DFT results

crystal & case & method & shortest bond length between an O atom of the adsorbate and an Ru atom of the surface [Å] \\
\hline
BuOH adsorbed on Ru(0001), with a quarter layer of O in hcp hollows (2×2) & molecular adsorption, coverage 0.99 nm⁻² & vdW-DF2 & 2.36 \\